{"formula": "Zr4RhCu", "sg": "Cmmm", "xc": "r2SCAN+rVV10", "E_f [eV atom⁻¹]": -0.37}
{"formula": "triclinic MgAgGaSe2S", "sg": "No. 1", "xc": "optPBE-vdW", "E_f [eV atom⁻¹]": -0.79}
{"formula": "orthorhombic GaVO4 (gallium vanadate)", "sg": "No. 63", "xc": "r2SCAN+D3(BJ)", "E_f [eV atom⁻¹]": -2.34}
{"formula": "tetragonal Hf2Ru", "sg": "No. 123", "xc": "optB86b-vdW", "E_f [eV atom⁻¹]": -0.51}
{"formula": "In3Al2PAs4", "sg": "R3m", "xc": "PET-MAD-S 1.6 (machine-learned potential)", "E_f [eV atom⁻¹]": -0.45}
{"formula": "monoclinic Ag2B2TeS2Se", "sg": "No. 5", "xc": "DFT (r2SCAN)", "E_f [eV atom⁻¹]": -0.17}
{"formula": "Hf2Ge", "sg": "I4/mcm", "xc": "PET-OMat-S (machine-learned potential)", "E_f [eV atom⁻¹]": -0.64}
{"formula": "SrIr2P2", "sg": "P3221", "xc": "DFT (PBEsol)", "E_f [eV atom⁻¹]": -0.94}